- calcite-type GaBO₃ (R3̄c): LAK median energy of the optical transitions 12.83 eV